Relaxed structures from a DFT study of S on O's site near the interface of amorphous HfO2 on monolayer MoS2

They can include metastable forms and reference structures, such as a clean host or a free molecule. Learned potentials proposed many of the starting structures, and made any amorphous part.

A periodic cell (H8Hf46Mo16O95S33, charge +2), relaxed in HSE06+D3(BJ):
198
Lattice="12.6898 0 0 0 10.9897 0 0 0 19.6023" pbc="T T T"
S 1.094 1.29 1.513
S 4.28 1.284 1.469
S 7.479 1.296 1.497
S 2.667 4.03 1.494
S 5.878 4.033 1.46
S 9.077 4.042 1.53
S 12.213 4.037 1.523
S 1.101 6.793 1.491
S 4.255 6.804 1.479
S 7.487 6.807 1.497
S 10.64 6.79 1.513
S 2.696 9.543 1.48
S 5.879 9.539 1.512
S 9.052 9.565 1.549
S 12.221 9.557 1.507
S 10.647 1.309 1.57
Mo 2.698 0.378 3.022
Mo 5.872 0.385 3.024
Mo 4.281 3.123 2.996
Mo 7.457 3.135 3.026
Mo 2.695 5.87 3.017
Mo 5.867 5.88 2.984
Mo 12.228 5.878 3.047
Mo 1.122 8.62 3.028
Mo 4.282 8.629 3.023
Mo 7.447 8.621 3.048
Mo 10.65 8.62 3.045
Mo 9.041 0.397 3.076
Mo 12.231 0.371 3.079
Mo 1.112 3.121 3.057
Mo 10.645 3.144 3.091
Mo 9.049 5.878 3.051
S 4.281 1.299 4.54
S 5.847 4.069 4.504
S 4.294 6.783 4.534
S 1.135 1.284 4.586
S 7.431 1.315 4.58
S 10.636 1.298 4.634
S 2.727 4.043 4.562
S 9.023 4.053 4.595
S 12.242 4.068 4.602
S 1.14 6.789 4.568
S 7.429 6.779 4.566
S 10.637 6.791 4.583
S 2.707 9.539 4.565
S 5.858 9.546 4.577
S 9.039 9.517 4.561
S 12.242 9.508 4.573
H 9.079 10.145 6.61
H 11.436 7.285 6.899
O 6.823 3.399 7.065
H 9.228 3.32 7.195
O 2.572 1.903 7.251
S 5.235 2.862 7.287
O 12.12 10.617 7.313
O 12.244 2.539 7.38
O 12.25 7.422 7.395
O 9.343 10.692 7.358
Hf 10.934 1.126 7.525
O 3.538 6.777 7.496
H 6.421 4.984 7.559
O 1.767 4.802 7.669
O 1.922 9.621 7.927
O 9.308 2.828 8.027
O 5.938 5.712 8.012
O 4.391 9.992 7.97
Hf 3.801 4.942 8.235
Hf 1.234 2.904 8.329
Hf 2.833 0.336 8.354
O 11.206 4.961 8.403
O 7.686 8.699 8.436
Hf 12.648 9.177 8.477
Hf 0.253 5.816 8.624
Hf 3.283 8.202 8.708
Hf 7.26 2.538 8.849
Hf 6.106 9.835 8.884
O 7.367 0.5 8.99
O 1.374 7.498 9.162
O 1.118 1.139 9.328
Hf 7.211 6.746 9.291
O 10.532 0.623 9.418
O 9.197 6.427 9.384
O 10.777 8.805 9.422
Hf 9.164 9.973 9.364
O 3.162 3.343 9.479
O 5.382 7.973 9.518
Hf 9.793 4.428 9.645
O 7.631 4.515 9.614
O 0.795 4.221 10.039
O 3.666 5.749 10.071
O 3.227 0.168 10.317
O 0.559 9.688 10.38
O 6.037 2.546 10.486
O 12.241 6.53 10.455
O 8.55 2.518 10.699
O 11.178 3.189 10.661
O 5.856 10.438 10.728
O 3.179 8.315 10.844
O 8.527 8.528 10.855
Hf 10.263 7.35 10.971
O 6.575 6.25 11.138
Hf 1.206 0.531 11.246
O 8.774 10.939 11.22
Hf 10.314 1.517 11.262
Hf 2.831 4.068 11.327
Hf 0.926 7.893 11.257
O 10.326 5.353 11.423
Hf 4.652 6.895 11.437
Hf 6.948 1.005 11.52
Hf 6.82 4.159 11.595
Hf 12.262 4.7 11.706
Hf 4.09 10.173 11.85
O 1.551 5.611 11.97
O 1.849 2.346 12.069
O 4.855 4.488 12.142
O 11.706 8.266 12.114
O 12.076 0.768 12.15
O 5.312 8.601 12.477
O 2.192 10.35 12.55
O 4.93 0.704 12.789
Hf 8.336 9.336 12.762
O 6.925 2.519 13
O 8.237 4.708 13.001
O 9.358 7.44 13.001
O 1.574 7.978 13.09
O 9.837 1.756 13.211
O 3.809 6.632 13.274
O 7.308 10.949 13.291
O 12.409 3.626 13.393
O 10.048 9.889 13.45
O 2.821 4.112 13.624
O 12.263 6.199 13.673
Hf 1.83 6.145 14.045
Hf 11.239 0.436 14.117
Hf 11.127 8.014 14.069
Hf 1.419 2.661 14.17
O 6.076 6.026 14.182
Hf 8.615 3.081 14.275
Hf 8.129 6.334 14.396
Hf 5.145 7.869 14.381
O 7.277 8.362 14.401
Hf 1.667 9.525 14.439
Hf 5.984 0.943 14.496
Hf 4.652 4.581 14.462
O 12.319 9.686 14.509
O 1.816 0.612 14.691
O 3.625 9.16 14.849
O 4.812 2.55 15.072
O 10.076 6.237 15.139
Hf 11.636 4.842 15.211
O 12.525 1.803 15.332
O 1.001 4.611 15.344
O 10.268 3.318 15.421
O 1.382 7.603 15.417
O 7.578 1.858 15.509
O 7.89 4.589 15.49
O 3.431 5.819 15.546
O 5.756 10.306 15.609
O 10.247 0.601 15.776
O 10.049 8.759 15.844
O 2.334 2.665 16.118
O 5.307 7.853 16.403
O 12.05 6.563 16.485
O 7.921 6.986 16.467
O 5.345 4.546 16.557
Hf 7.145 8.947 16.628
Hf 1.357 0.781 16.732
O 1.701 9.734 16.66
Hf 3.948 9.561 16.874
Hf 11.303 2.128 17.028
Hf 4.299 2.527 17.074
Hf 10.234 7.172 17.12
O 8.151 10.593 17.084
O 11.898 4.11 17.162
O 3.41 0.589 17.286
Hf 1.291 4.041 17.319
Hf 7.272 5.117 17.318
Hf 0.877 7.774 17.296
Hf 10.331 10.245 17.319
O 12.135 0.18 17.387
Hf 7.823 1.606 17.491
Hf 3.854 6.035 17.497
O 5.869 1.594 17.843
O 3.111 7.965 17.812
O 1.69 5.971 17.894
O 11.655 8.525 17.936
O 0.618 2.26 18.009
O 7.886 3.479 18.114
O 3.324 4.044 18.059
O 5.712 9.592 18.117
O 9.812 1.31 18.161
O 9.223 5.702 18.209
O 8.995 8.592 18.209
H 5.867 10.497 18.421
O 5.743 6.077 18.507
H 9.597 4.942 18.66
H 5.931 6.699 19.213
H 8.889 8.559 19.164

A periodic cell (H8Hf46Mo16O95S33, charge +1, net moment 1 μB), relaxed in HSE06+D3(BJ):
198
Lattice="12.6898 0 0 0 10.9897 0 0 0 19.6023" pbc="T T T"
S 1.565 1.348 1.535
S 7.873 1.349 1.49
S 11.091 1.354 1.509
S 6.282 4.103 1.534
S 9.492 4.084 1.499
S 12.681 4.087 1.518
S 1.571 6.838 1.535
S 7.871 6.842 1.509
S 11.081 6.826 1.482
S -0.001 9.593 1.492
S 3.153 9.602 1.542
S 6.298 9.595 1.544
S 9.493 9.599 1.495
S 4.707 1.359 1.554
S 3.143 4.098 1.578
S 4.697 6.866 1.591
Mo 9.483 0.434 3.013
Mo 7.897 3.185 3.029
Mo 11.076 3.185 3.048
Mo 9.478 5.927 3.019
Mo 12.66 5.924 3.046
Mo 7.903 8.675 3.042
Mo 11.086 8.67 3.006
Mo 3.13 0.431 3.09
Mo 6.314 0.435 3.067
Mo 12.659 0.421 3.052
Mo 1.551 3.174 3.089
Mo 4.728 3.186 3.102
Mo 3.132 5.929 3.108
Mo 6.31 5.934 3.076
Mo 1.559 8.671 3.059
Mo 4.726 8.689 3.098
S 11.05 6.845 4.542
S 9.508 9.581 4.545
S 1.52 1.33 4.603
S 4.734 1.34 4.615
S 11.039 1.341 4.574
S 7.925 1.357 4.552
S 3.136 4.094 4.646
S 6.341 4.101 4.607
S 9.48 4.104 4.57
S 12.642 4.107 4.596
S 1.53 6.848 4.615
S 4.736 6.849 4.633
S 7.918 6.852 4.582
S 3.124 9.585 4.624
S 6.342 9.591 4.608
S 12.651 9.569 4.565
H 8.218 10.978 6.949
H 11.16 7.302 6.974
S 5.993 0.956 7.068
H 9.065 3.495 7.177
O 2.433 1.949 7.321
H 6.234 5.509 7.324
O 11.821 10.603 7.278
O 9.096 10.831 7.317
O 12.022 2.574 7.359
O 12.017 7.432 7.39
Hf 10.715 1.162 7.522
O 6.73 6.317 7.499
O 1.548 4.739 7.64
O 3.596 6.584 7.622
O 1.704 9.607 7.841
O 5.325 3.906 7.886
O 8.929 2.931 7.953
O 4.115 9.876 8.014
Hf 2.634 0.315 8.343
Hf 3.559 4.71 8.317
O 10.958 4.972 8.348
Hf 0.986 2.877 8.376
Hf 12.461 9.186 8.427
O 7.529 8.914 8.496
Hf 0.037 5.787 8.595
Hf 3.134 8.147 8.628
Hf 6.772 2.813 8.676
Hf 5.919 10.032 8.829
O 1.219 7.457 9.083
O 7.334 0.645 9.211
O 0.865 1.064 9.282
Hf 7.171 6.939 9.272
O 10.405 0.709 9.427
O 9.114 6.479 9.432
O 10.613 8.862 9.43
Hf 9.021 10.072 9.384
O 5.253 8.03 9.521
O 2.869 3.236 9.615
Hf 9.593 4.45 9.649
O 7.447 4.582 9.583
O 0.477 4.238 9.93
O 3.639 5.565 10.179
O 3.013 0.212 10.31
O 0.392 9.676 10.333
O 5.884 2.592 10.43
O 12.109 6.557 10.453
O 11.02 3.218 10.642
O 2.995 8.303 10.731
O 5.628 10.595 10.698
O 8.428 2.656 10.858
O 8.38 8.56 10.872
Hf 10.144 7.378 10.988
O 6.413 6.237 11.136
Hf 1.035 0.528 11.225
Hf 0.806 7.923 11.2
Hf 10.188 1.575 11.296
Hf 4.545 6.998 11.314
O 8.739 10.966 11.267
Hf 6.946 1.066 11.376
O 10.194 5.374 11.429
Hf 2.859 4.012 11.48
Hf 6.748 4.176 11.596
Hf 12.126 4.696 11.686
Hf 3.925 10.228 11.844
O 1.433 5.461 11.97
O 1.693 2.31 12.101
O 11.592 8.281 12.14
O 11.923 0.765 12.173
O 4.807 4.236 12.301
O 5.117 8.643 12.477
O 1.972 10.27 12.489
Hf 8.185 9.327 12.769
O 4.5 0.688 12.968
O 6.81 2.448 12.986
O 8.118 4.693 13.03
O 9.22 7.43 13.009
O 1.472 7.907 13.043
O 3.703 6.551 13.141
O 7.026 10.892 13.133
O 9.712 1.73 13.262
O 12.247 3.601 13.393
O 9.883 9.869 13.501
O 2.703 4.052 13.688
O 12.133 6.174 13.663
Hf 1.714 6.098 14.008
Hf 11.094 0.397 14.134
Hf 10.992 7.979 14.076
Hf 1.257 2.616 14.165
O 5.954 5.99 14.196
Hf 8.471 3.045 14.289
Hf 4.961 7.789 14.336
Hf 5.826 0.915 14.428
Hf 7.991 6.318 14.403
O 7.112 8.343 14.38
Hf 1.526 9.475 14.401
Hf 4.564 4.513 14.461
O 12.181 9.64 14.526
O 1.645 0.559 14.675
O 3.481 9.121 14.837
O 4.712 2.523 15.118
O 9.938 6.204 15.139
Hf 11.503 4.808 15.193
O 12.377 1.773 15.345
O 0.871 4.584 15.34
O 10.123 3.294 15.445
O 1.251 7.565 15.381
O 7.442 1.81 15.509
O 7.744 4.562 15.501
O 3.357 5.869 15.477
O 5.634 10.327 15.634
O 10.108 0.568 15.803
O 9.898 8.735 15.865
O 2.187 2.611 16.116
O 5.17 7.842 16.361
O 11.916 6.549 16.453
O 7.779 6.965 16.464
O 5.21 4.531 16.576
Hf 6.993 8.929 16.597
O 1.569 9.693 16.645
Hf 1.21 0.737 16.723
Hf 3.816 9.53 16.851
Hf 11.159 2.1 17.04
Hf 4.163 2.474 17.086
Hf 10.104 7.144 17.116
O 8.01 10.555 17.125
O 11.763 4.088 17.161
O 3.27 0.551 17.294
Hf 1.15 3.999 17.309
Hf 7.138 5.093 17.323
Hf 0.748 7.745 17.261
O 11.998 0.143 17.399
Hf 10.189 10.212 17.35
Hf 7.681 1.573 17.488
Hf 3.723 6.004 17.451
O 2.987 7.93 17.798
O 5.739 1.594 17.896
O 1.558 5.941 17.854
O 11.533 8.488 17.938
O 0.474 2.221 18.012
O 3.178 4.016 18.036
O 7.771 3.454 18.108
O 5.569 9.507 18.13
O 9.675 1.28 18.183
O 9.093 5.685 18.218
O 8.873 8.549 18.234
O 5.6 6.08 18.495
H 5.743 10.386 18.489
H 9.467 4.914 18.651
H 5.746 6.788 19.126
H 8.758 8.417 19.177

A periodic cell (H8Hf46Mo16O95S33, charge +1, net moment 1 μB), relaxed in HSE06+D3(BJ):
198
Lattice="12.6898 0 0 0 10.9897 0 0 0 19.6023" pbc="T T T"
S 1.032 1.461 1.493
S 4.223 1.466 1.462
S 7.414 1.47 1.5
S 2.618 4.2 1.491
S 5.827 4.202 1.488
S 9.008 4.202 1.538
S 12.149 4.197 1.515
S 1.049 6.949 1.472
S 10.575 6.945 1.498
S 4.22 6.96 1.486
S 7.414 6.962 1.498
S 2.644 9.707 1.458
S 5.814 9.72 1.505
S 8.985 9.735 1.521
S 12.157 9.721 1.476
S 10.58 1.482 1.555
Mo 2.631 0.547 2.999
Mo 5.808 0.558 3.026
Mo 1.053 3.286 3.046
Mo 4.223 3.296 3.004
Mo 7.4 3.296 3.043
Mo 2.64 6.039 3.013
Mo 5.813 6.043 3.016
Mo 8.987 6.046 3.047
Mo 12.169 6.041 3.033
Mo 1.061 8.785 2.998
Mo 4.224 8.796 3.014
Mo 7.388 8.791 3.029
Mo 10.587 8.784 3.017
Mo 12.168 0.535 3.053
Mo 8.981 0.558 3.06
Mo 10.584 3.306 3.091
S 4.198 1.47 4.519
S 4.226 6.962 4.546
S 2.638 9.707 4.542
S 8.984 9.678 4.54
S 12.182 9.669 4.54
S 1.067 1.444 4.567
S 10.574 1.447 4.615
S 7.381 1.468 4.58
S 2.657 4.212 4.56
S 5.796 4.217 4.556
S 8.972 4.225 4.603
S 12.186 4.232 4.595
S 1.077 6.963 4.551
S 7.384 6.966 4.563
S 10.58 6.964 4.566
S 5.8 9.713 4.569
H 8.961 10.135 6.672
H 11.32 7.337 6.959
O 2.389 1.959 7.217
H 9.145 3.441 7.169
O 12.079 2.565 7.343
H 6.408 5.416 7.331
O 11.989 10.634 7.274
S 5.295 1.293 7.419
O 12.178 7.457 7.376
O 9.214 10.742 7.373
Hf 10.797 1.139 7.505
O 6.824 6.256 7.547
O 1.693 4.734 7.669
O 3.745 6.548 7.689
O 9.069 2.867 7.946
O 5.469 3.75 7.911
O 1.915 9.675 7.888
O 4.341 9.821 7.924
Hf 2.902 0.408 8.301
Hf 3.687 4.658 8.343
Hf 1.042 2.855 8.355
O 11.111 4.982 8.358
Hf 12.658 9.22 8.413
O 7.659 8.898 8.507
Hf 0.193 5.805 8.602
Hf 3.305 8.167 8.627
Hf 6.984 2.668 8.776
Hf 6.077 10.059 8.866
O 1.365 7.49 9.066
O 7.506 0.617 9.254
O 1.055 1.082 9.302
Hf 7.303 6.923 9.292
O 10.506 0.702 9.416
O 9.242 6.455 9.443
O 10.785 8.842 9.434
Hf 9.173 10.031 9.419
O 3.007 3.177 9.607
O 7.589 4.517 9.596
O 5.404 8.045 9.555
Hf 9.748 4.434 9.651
O 0.616 4.244 9.927
O 3.82 5.489 10.204
O 3.2 0.164 10.295
O 0.53 9.686 10.337
O 6.048 2.543 10.508
O 12.287 6.55 10.472
O 11.174 3.196 10.64
O 3.142 8.266 10.727
O 5.822 10.544 10.749
O 8.581 2.609 10.852
O 8.537 8.527 10.884
Hf 10.312 7.358 10.986
O 6.557 6.208 11.141
Hf 1.215 0.51 11.21
Hf 0.96 7.942 11.197
Hf 10.361 1.548 11.299
Hf 4.686 6.973 11.316
O 8.919 10.925 11.312
Hf 7.125 1.021 11.437
O 10.358 5.355 11.416
Hf 3.04 3.951 11.496
Hf 6.909 4.146 11.619
Hf 12.296 4.674 11.689
Hf 4.09 10.207 11.857
O 1.611 5.386 11.986
O 1.876 2.268 12.118
O 11.746 8.27 12.148
O 12.094 0.742 12.166
O 4.98 4.186 12.335
O 5.26 8.607 12.491
O 2.135 10.227 12.483
Hf 8.359 9.291 12.788
O 4.683 0.665 12.976
O 6.99 2.416 13.025
O 8.292 4.661 13.044
O 9.388 7.397 13.018
O 1.631 7.866 13.036
O 3.864 6.51 13.144
O 7.205 10.853 13.184
O 9.88 1.709 13.265
O 12.414 3.564 13.393
O 10.052 9.834 13.525
O 2.878 4.008 13.706
O 12.294 6.138 13.655
Hf 1.883 6.06 14.006
Hf 11.265 0.368 14.13
Hf 11.162 7.948 14.084
Hf 1.425 2.582 14.17
O 6.123 5.949 14.205
Hf 8.64 3.015 14.31
Hf 5.117 7.741 14.342
Hf 8.158 6.286 14.417
O 7.272 8.305 14.389
Hf 1.692 9.438 14.398
Hf 5.992 0.889 14.455
Hf 4.732 4.474 14.483
O 12.35 9.612 14.53
O 1.816 0.525 14.675
O 3.646 9.088 14.838
O 4.88 2.49 15.148
O 10.104 6.169 15.148
Hf 11.672 4.777 15.193
O 12.546 1.736 15.348
O 1.04 4.552 15.341
O 1.417 7.531 15.376
O 7.611 1.781 15.536
O 10.296 3.261 15.456
O 7.912 4.535 15.521
O 3.528 5.844 15.484
O 5.791 10.298 15.648
O 10.279 0.534 15.8
O 10.073 8.696 15.873
O 2.354 2.576 16.123
O 12.088 6.513 16.449
O 5.331 7.808 16.364
O 7.946 6.944 16.482
O 5.376 4.509 16.598
Hf 7.151 8.901 16.591
O 1.733 9.66 16.641
Hf 1.373 0.703 16.722
Hf 3.978 9.498 16.849
Hf 11.326 2.071 17.039
Hf 4.322 2.432 17.113
Hf 10.282 7.108 17.128
O 8.176 10.516 17.137
O 11.932 4.059 17.163
O 3.427 0.514 17.305
Hf 1.32 3.968 17.309
Hf 7.294 5.071 17.339
Hf 0.921 7.711 17.262
Hf 10.36 10.179 17.343
O 12.163 0.114 17.409
Hf 7.837 1.54 17.511
Hf 3.889 5.977 17.466
O 3.147 7.904 17.798
O 5.893 1.539 17.915
O 1.732 5.906 17.862
O 11.725 8.449 17.937
O 0.639 2.194 18.009
O 3.347 3.981 18.049
O 7.901 3.425 18.129
O 5.739 9.467 18.125
O 9.834 1.258 18.176
O 9.257 5.648 18.221
O 9.094 8.523 18.259
O 5.754 6.078 18.516
H 5.908 10.35 18.479
H 9.628 4.87 18.643
H 5.932 6.807 19.114
H 8.991 8.419 19.206

A periodic cell (H8Hf46Mo16O95S33), relaxed in HSE06+D3(BJ):
198
Lattice="12.6898 0 0 0 10.9897 0 0 0 19.6023" pbc="T T T"
S 1.093 1.472 1.504
S 4.276 1.476 1.476
S 7.461 1.478 1.504
S 2.675 4.212 1.505
S 5.877 4.21 1.495
S 9.06 4.209 1.538
S 12.207 4.207 1.521
S 1.106 6.96 1.484
S 4.271 6.972 1.497
S 7.463 6.969 1.496
S 10.631 6.953 1.499
S 2.699 9.721 1.473
S 5.865 9.732 1.51
S 9.041 9.746 1.52
S 12.216 9.73 1.481
S 10.635 1.491 1.554
Mo 2.689 0.56 3.017
Mo 5.86 0.568 3.037
Mo 4.278 3.305 3.017
Mo 7.453 3.305 3.046
Mo 2.695 6.05 3.027
Mo 5.867 6.053 3.022
Mo 9.039 6.056 3.045
Mo 12.222 6.051 3.039
Mo 1.116 8.796 3.009
Mo 4.28 8.806 3.024
Mo 7.441 8.8 3.027
Mo 10.642 8.794 3.017
Mo 12.221 0.545 3.057
Mo 9.033 0.569 3.058
Mo 1.107 3.297 3.057
Mo 10.637 3.314 3.091
S 4.259 1.483 4.542
S 9.037 9.687 4.538
S 12.232 9.68 4.547
S 1.116 1.455 4.578
S 7.436 1.477 4.586
S 10.623 1.456 4.615
S 2.712 4.221 4.574
S 5.855 4.227 4.565
S 9.026 4.235 4.602
S 12.235 4.241 4.602
S 1.128 6.974 4.563
S 4.284 6.973 4.557
S 7.44 6.977 4.564
S 10.628 6.974 4.566
S 2.694 9.717 4.556
S 5.858 9.719 4.575
H 8.959 10.127 6.684
H 11.294 7.325 6.992
O 2.422 1.921 7.207
H 9.118 3.443 7.172
O 12.095 2.539 7.334
O 11.963 10.614 7.279
S 5.432 1.058 7.38
H 6.374 5.457 7.412
O 12.163 7.438 7.386
O 9.214 10.742 7.375
Hf 10.792 1.134 7.528
O 6.888 6.275 7.513
O 1.65 4.71 7.636
O 3.703 6.545 7.62
O 9.011 2.855 7.934
O 5.481 3.97 7.921
O 1.894 9.646 7.901
O 4.292 9.704 7.982
Hf 2.957 0.356 8.272
Hf 1.073 2.818 8.338
Hf 3.679 4.679 8.314
O 11.098 4.941 8.366
Hf 12.65 9.208 8.423
O 7.663 8.886 8.506
Hf 0.174 5.769 8.598
Hf 6.85 2.699 8.66
Hf 3.288 8.103 8.664
Hf 6.081 10.082 8.797
O 1.337 7.455 9.089
O 7.544 0.619 9.282
O 1.047 1.055 9.288
Hf 7.297 6.917 9.285
O 10.511 0.698 9.433
O 9.246 6.439 9.446
O 10.773 8.832 9.443
Hf 9.157 10.031 9.426
O 3.02 3.17 9.583
O 7.591 4.51 9.601
O 5.387 7.941 9.569
Hf 9.717 4.408 9.662
O 0.648 4.224 9.939
O 3.744 5.528 10.179
O 3.179 0.155 10.282
O 0.517 9.659 10.352
O 6.047 2.541 10.458
O 12.257 6.52 10.475
O 11.185 3.18 10.628
O 5.792 10.552 10.701
O 3.131 8.25 10.771
O 8.607 2.632 10.936
O 8.527 8.521 10.887
Hf 10.294 7.339 10.982
Hf 1.207 0.491 11.193
O 6.572 6.185 11.162
Hf 0.945 7.906 11.203
Hf 10.356 1.547 11.315
Hf 4.699 6.926 11.322
O 8.933 10.916 11.328
Hf 7.127 1.014 11.375
O 10.336 5.329 11.43
Hf 2.986 3.96 11.452
Hf 6.905 4.127 11.589
Hf 12.276 4.658 11.675
Hf 4.08 10.168 11.813
O 1.58 5.414 11.988
O 1.843 2.271 12.099
O 12.091 0.732 12.185
O 11.731 8.249 12.153
O 4.942 4.22 12.284
O 5.271 8.588 12.475
O 2.128 10.221 12.481
Hf 8.348 9.29 12.78
O 4.618 0.613 12.989
O 6.947 2.401 13.009
O 9.37 7.386 13.02
O 1.606 7.861 13.049
O 8.263 4.653 13.051
O 7.169 10.842 13.137
O 3.851 6.513 13.183
O 9.878 1.692 13.289
O 12.391 3.561 13.393
O 10.039 9.822 13.538
O 2.85 4.005 13.681
O 12.276 6.135 13.676
Hf 1.862 6.054 14.011
Hf 11.26 0.351 14.134
Hf 11.145 7.936 14.082
Hf 1.404 2.577 14.152
O 6.104 5.955 14.218
Hf 8.616 3 14.291
Hf 5.117 7.761 14.331
Hf 5.961 0.879 14.408
Hf 8.142 6.274 14.412
O 7.27 8.305 14.393
Hf 1.681 9.435 14.388
Hf 4.704 4.481 14.451
O 12.339 9.593 14.542
O 1.791 0.519 14.67
O 3.628 9.076 14.844
O 4.866 2.496 15.118
Hf 11.65 4.766 15.194
O 10.087 6.166 15.156
O 12.53 1.733 15.349
O 1.016 4.537 15.336
O 1.409 7.523 15.386
O 7.591 1.765 15.517
O 10.268 3.254 15.459
O 7.902 4.523 15.52
O 3.482 5.788 15.504
O 5.786 10.283 15.624
O 10.268 0.522 15.808
O 10.056 8.691 15.886
O 2.344 2.57 16.11
O 5.315 7.8 16.362
O 12.075 6.498 16.465
O 7.928 6.938 16.487
O 5.364 4.495 16.595
Hf 7.136 8.897 16.579
O 1.723 9.656 16.648
Hf 1.363 0.698 16.715
Hf 3.961 9.487 16.846
Hf 11.31 2.062 17.036
Hf 4.315 2.435 17.084
Hf 10.268 7.101 17.132
O 11.918 4.046 17.165
O 8.162 10.504 17.151
O 3.42 0.51 17.288
Hf 1.308 3.959 17.299
Hf 7.278 5.06 17.331
Hf 0.911 7.701 17.265
O 12.153 0.11 17.415
Hf 10.35 10.171 17.351
Hf 7.824 1.533 17.486
Hf 3.873 5.958 17.464
O 3.134 7.891 17.801
O 5.881 1.535 17.896
O 1.717 5.892 17.872
O 11.718 8.445 17.941
O 0.634 2.187 18.007
O 3.334 3.964 18.049
O 7.886 3.414 18.126
O 5.721 9.472 18.117
O 9.818 1.255 18.178
O 9.244 5.638 18.224
O 9.093 8.513 18.275
O 5.74 6.066 18.517
H 5.893 10.359 18.458
H 9.612 4.854 18.635
H 5.915 6.81 19.098
H 8.991 8.396 19.22
